compound	symmetry	method	real part of the relative permittivity at 633 nm	imaginary relative permittivity (2nk) at 633 nm
Au2Be	I4/mmm	r2SCAN	-19	5.0
Tb2B2C3	Cmmm	r2SCAN	3.2	19
Ba2LaMg	P4mm	r2SCAN	-5.1	12
Sc4TiRu5	P4/mmm	r2SCAN	5.5	15
Hf4CuAu	P4/mmm	r2SCAN	4.8	18
LaNi4In6	I-42m	r2SCAN	6.4	32
V6CrSi	Amm2	r2SCAN	-0.76	25
Zr4CSb2N	P-3m1	r2SCAN	-1.8	17
Sr4CdTl3	I4/mmm	r2SCAN	-8.9	7.5
CuPdSe2	P-1	r2SCAN	4.3	14
Zr3Zn4Sn2	C2/m	r2SCAN	5.0	18
UPb	I41/amd	r2SCAN	4.4	26
Sc4CuAl3	P4/mmm	r2SCAN	0.04	23
CaNiSi	C2/m	r2SCAN	-2.8	13
CaIrIn4	Pmma	r2SCAN	2.6	35
ScHf3Ga12	P4mm	r2SCAN	5.7	40
BaAg2O3	Pmmn	r2SCAN	1.9	1.4
Sc4PdAgZn2	R-3m	r2SCAN	-1.6	8.5
Ca3Rh	Cmcm	r2SCAN+rVV10	-5.2	12
SrPtZn	P4/nmm	r2SCAN	-4.2	23
MgRh2Bi	P4/mmm	r2SCAN	3.0	20
ScNb6Sn5	R-3m	r2SCAN	3.0	19
CaNi4In2	I4/mcm	r2SCAN	-3.3	14
TlAg6O8(NO3)	Fmm2	r2SCAN	9.5	3.8